Computed values

* KNa2BiBr6 [R3]: HISS lowest ω_opt(Γ) (< 0 if imaginary) 43.73 cm-1